{"compound": "bare Ru(0001) versus bare amorphous Al2O3", "system": "initial uptake of bis(ethylcyclopentadienyl)ruthenium with no inhibitor, precursor at 10 Pa", "method": "transition-state theory on rev-vdW-DF2//r2SCAN+rVV10 (no better than guessing on published processes)", "remark": "this method missed its lab check on sticking probabilities; first steps on ideal surfaces, not a film's selectivity; one patch of a glass that a learned potential made; the limits are for a further step that takes 1 s or no time; this approach missed its lab check on selectivity; uptake on Ru(0001) may be too high; uptake on bare Al2O3 may be too high", "lower limit of log10 of the uptake rate on Ru(0001) over that on bare Al2O3 (150 °C)": 0.0, "lower limit of log10 of the uptake rate on Ru(0001) over that on bare Al2O3 (250 °C)": 12.1, "lower limit of log10 of the uptake rate on Ru(0001) over that on bare Al2O3 (350 °C)": 10.9, "upper limit of log10 of the uptake rate on Ru(0001) over that on bare Al2O3 (150 °C)": 21.8, "upper limit of log10 of the uptake rate on Ru(0001) over that on bare Al2O3 (250 °C)": 21.0, "upper limit of log10 of the uptake rate on Ru(0001) over that on bare Al2O3 (350 °C)": 20.5}